Calculated properties

Formula  Space group  System  Method  Result
Ta2Mo5  R-3m  (11-26) surface  r²SCAN  surface energy 3.45 J m-2
Cu2ZnO4  I41/amd  -  r2SCAN+U+rVV10  formation enthalpy -0.87 eV per atom
Ti3Si  P63/mmc  V_Si^{0}  r²SCAN  E_f(V_X) for the most electronegative element X 4.16 eV; change in total cell magnetization due to one vacancy 0.00 μB
MgZrO3 (magnesium zirconium trioxide)  R32  -  r2SCAN+rVV10  atomic volume 11.6 Å3/atom
Ge4(CO3)Br6·H2O  P21/m  (001) facet  HSE06, as a correction to r2SCAN+rVV10  HSE06 ionization potential 6.57 eV
CdAlBO4  Pnma  -  r2SCAN+rVV10  formation enthalpy -2.54 eV per atom
Hf2Sn  I4/mcm  -  r²SCAN  formation enthalpy -0.34 eV per atom
RbCrV2O7  P2/c  -  HSE  theoretical smallest direct gap 3.18 eV; theoretical band gap in the presence of spin-orbit coupling 3.06 eV
AgTaO3 (silver tantalate)  R-3c  (01-15) facet  r²SCAN  E_vac − E_VBM 6.10 eV
Mg2Pd5Cu  P4/mmm  -  r²SCAN  formation enthalpy -0.46 eV per atom
Ti3Fe5P4  Pm  -  r²SCAN  density ρ 6.22 g/cm³; decomposition energy (negative if stable) 27 meV atom⁻¹; atomisation energy per atom 5.05 eV per atom; N(E_F) 0.42 per eV per atom
MnCoAl2  I4/mmm  (112) facet  r²SCAN  surface energy 1.71 J m-2